At the DFT-r2SCAN level, cubic RhPS (space group P2<sub>1</sub>3, No. 198) shows a net magnetic moment of 0.00 μB/atom.